Within DFT (r2SCAN), La6AuZn5 in No. 71 is found to have a calculated band-gap energy of 0.0 eV.
Within r2SCAN+rVV10, Ba3AlSe4Cl in No. 62 is found to have a Ba 5p orbital occupancy per atom of 6.0, a barycentre of the filled part of the Ba 5p band referenced to the valence band edge Ev of -12.39 eV, an Al 3p orbital occupancy per atom of 1.9, a Se 4p orbital occupancy per atom of 5.2, a barycentre of the filled part of the Se 4p band referenced to the valence band edge Ev of -1.43 eV and a Cl 3p orbital occupancy per atom of 5.8.
MnPd3Ge2 in Pnma was studied in DFT (r2SCAN), where its Pd–Ge nearest-neighbor distance equals 2.48 Å and its Mn–Ge nearest-neighbor distance equals 2.70 Å.
Ag2BeSnS4 in No. 121 was studied in DFT (r2SCAN), where its conduction-band effective mass parallel to the ab plane equals 0.18 m_e and its c-axis electron effective mass equals 0.39 m_e.
Sr2PtGa3 in Fmmm was studied in DFT (r2SCAN), where its ΔHf equals -0.7 eV per atom.
Cs2Pb2Br5F in No. 38 was studied in r2SCAN+rVV10, where its ΔHf equals -1.7 eV per atom.
Within r2SCAN+rVV10, RbTlAl2Cl8 in No. 148 is found to have a principal EFG component Vzz at the Rb site of -3.12 ×10²¹ V/m², a Rb-site field-gradient asymmetry parameter of 0.00, a size of the Rb NMR quadrupolar coupling CQ of 10.1 MHz, a highest ν_NQR(Rb) of 5.03 MHz, a principal EFG component Vzz at the Tl site of 1.38 ×10²¹ V/m² and a Tl-site field-gradient asymmetry parameter of 0.00.
Within DFT (r2SCAN), Sc3Co8Zn in No. 160 is found to have a Js of 0.76 T and a DOS spin polarization at EF of -54 %.
Ca2IrBiN in No. 123 was studied in DFT (r2SCAN), where its ⟨q_Bader⟩(Ca) equals 1.43 e, its ⟨q_Bader⟩(Ir) equals -0.26 e, its ⟨q_Bader⟩(Bi) equals -1.26 e and its ⟨q_Bader⟩(N) equals -1.33 e.
Ca3InSn3 in No. 12 was studied in DFT (r2SCAN), where its principal EFG component Vzz at the In site equals 2.73 ×10²¹ V/m², its In-site field-gradient asymmetry parameter equals 0.54, its size of the In NMR quadrupolar coupling CQ equals 50.9 MHz and its highest ν_NQR(In) equals 8.28 MHz.
AlN in P42/mnm was studied in DFT (r2SCAN), where its elastic constant C11 equals 286 GPa, its elastic constant C12 equals 147 GPa, its elastic constant C13 equals 128 GPa, its elastic constant C33 equals 429 GPa, its elastic constant C44 equals 111 GPa and its elastic constant C66 equals 140 GPa.
La6CoIr in R-3 was studied in DFT (r2SCAN), where its magnetic moment at the Co site equals -0.14 Bohr magnetons.
Within DFT (r2SCAN), SmMnSi2 in No. 63 is found to have a largest local spin moment inside an atomic sphere, neglecting 4f moments of 3.10 Bohr magnetons.
Within DFT (r2SCAN), Cu4Al3 in No. 148 is found to have a ΔHf of -0.2 eV per atom.
Within DFT (r2SCAN), Hf3SiO8 in I-42m is found to have a conduction-band effective mass parallel to the ab plane of 1.3 m_e and a c-axis electron effective mass of 6.0 m_e.
Hf4Ni2S in No. 12 was studied in DFT (r2SCAN), where its Drude plasma frequency equals 3.31 eV, its root mean square (RMS) electron velocity on the Fermi surface equals 3.59 ×10⁵ m/s, its ρλ equals 17.3 ×10⁻¹⁶ Ω m², its plasma frequency along the direction where it is lowest equals 2.37 eV, its largest principal plasma frequency equals 4.24 eV and its best-axis ρλ equals 11.5 ×10⁻¹⁶ Ω m².
Y3C4 in No. 128 was studied in DFT (r2SCAN), where its Y 4d orbital occupancy per atom equals 1.8, its DOS-weighted average of E − EF over occupied Y 4d states equals -2.95 eV, its C 2p orbital occupancy per atom equals 3.2 and its DOS-weighted average of E − EF over occupied C 2p states equals -3.69 eV.
Sr2TaNbO6 in No. 225 was studied in DFT (r2SCAN), where its Ta 5d orbital occupancy per atom equals 2.8, its DOS-weighted average of E − EF over occupied Ta 5d states equals -6.28 eV, its Nb 4d orbital occupancy per atom equals 3.1, its DOS-weighted average of E − EF over occupied Nb 4d states equals -5.33 eV, its O 2p orbital occupancy per atom equals 5.0 and its DOS-weighted average of E − EF over occupied O 2p states equals -6.50 eV.
Within r2SCAN+U, Mg3Co3(AsO4)4 in P21/c is found to have an energy above the convex hull of 38 meV atom⁻¹ and a ρ of 4.24 g/cm3.
Within DFT (r2SCAN), Na2TcCl2F4 in No. 12 is found to have a volume per atom of 18 Å^3/atom.
Ti2Cu4Zn3 in No. 164 was studied in DFT (r2SCAN), where its minimum Cu–Cu interatomic distance equals 2.44 Å, its Cu–Zn nearest-neighbor distance equals 2.51 Å and its Ti–Cu nearest-neighbor distance equals 2.52 Å.
Within r2SCAN+rVV10, SiTe in Cmc21 is found to have a G of 18.6 GPa, a modulus of elasticity of 45.9 GPa, a Poisson's ratio (μ) of 0.23, a ρ of 4.51 g/cm3, a bulk modulus (K) of 23.1 GPa and a universal anisotropy index A^U of 3.4.
MgHfO3 in No. 148 was studied in DFT (r2SCAN), where its calculated band-gap energy equals 5.6 eV.
U2O2Se in P-3m1 was studied in hybrid DFT (HSE06), where its calculated minimum vertical gap between the valence and conduction bands equals 0.22 eV.